DFT results

formula  space group  case  theory  remark  result
(100) B2 Ba2 Ca1 S6 surface  C2/m  9.9 Å thin film  DFT (PBEsol)  -  surface energy 0.50 J/m²
Ti2ZnN  P63/mmc  (10-10) surface, 5.2 Å film  DFT (r2SCAN)  -  surface energy 2.14 J/m²
bismuth(III) telluride  R3m  two-dimensional structure, 1 monolayer  r²SCAN+D3(BJ)  -  mean electron mass 0.10 electron masses
yttrium hexaboride  Pm-3m  Pt(Y), 1-in-4 replacement  AM05  -  density of states within about 0.4 eV of the Fermi level 0.110 states/eV per atom
Sc2SeS  R3m  (11-20) surface, 5.5 Å film  mTASK  -  density of states within about 0.2 eV of the Fermi level 0.472 states/eV per atom
(10-10) intermetallic Y3RhGa3Sn2 surface  P-62m  12.4 Å thin film  hybrid DFT (HSE06)  doubtful: it includes the strain energy of another functional's geometry  surface energy 0.93 J/m²
(101) intermetallic PdIn4 surface  P4/nbm  4.3 Å thin film  rMS-RPBEl  -  computed band gap 0.00 eV
intermetallic Yb7Au3  P63mc  Yb(i)^×, cell size N_atoms = 40  DFT (r2SCAN)  -  largest shift of a host atom 0.662 Å
Hf5Mn4Ga  P4/mmm  (110) surface, 8.9 Å film  DFT (r2SCAN)  -  net moment 0.98 μB per atom
intermetallic RhPt3Al4  R3  V(Rh)^×, cell size N_atoms = 32  DFT (PBEsol)  -  density of states within about 0.4 eV of the Fermi level 0.374 states/eV per atom
intermetallic CePd2In  P63/mmc  Ag(In), 1-in-8 replacement  SOGGA  doubtful: it includes the strain energy of another functional's geometry  substitution energy 1.03 eV
As5 Ge1 Sc8  I-4  V(Sc)^× (site 2 of 2), 28-site supercell, all Δμ = 0 relative to the elemental phases  hybrid DFT (HSE06)  doubtful: it includes the strain energy of another functional's geometry  defect formation energy 1.25 eV
intermetallic LiLaPtSn  F-43m  Au(Pt), 1-in-8 replacement  DFT (PBEsol)  -  substitution energy 0.96 eV
lanthanum aluminum sulfide (LaAlS3)  R-3c  -  hybrid DFT (HSE06)  -  energy of formation -1.72 eV per atom
CdPo  F-43m  -  DFT (r2SCAN)  -  energy of formation -0.37 eV per atom
strontium tungsten oxide (SrW4O12)  Im-3m  C(i)^×, cell size N_atoms = 34  DFT (PBEsol)  doubtful: the cell's symmetry or starting geometry may have kept it from a lower structure  density of states within about 0.4 eV of the Fermi level 0.351 states/eV per atom